DFT results

a vacuum-separated ZrO2 (111) slab containing 5 cation planes and constructed from the nonpolar orthorhombic structure (space group Pbcn) (Miller indices referred to a 5.0 × 5.6 × 5.2 Å cell, 4 H2O adsorbed per 48 Å² surface cell on each side) was studied in r2SCAN+rVV10 (remark: this method missed its lab check; the Pbcn crystal isn't quite a minimum), where its surface formation energy (mean of both faces, relative to the crystal and free H2O at 0 K) equals -0.3 J m⁻² and its total-energy change on adsorption per H2O added to the pristine slab (negative if stabilizing) equals -1.380 eV.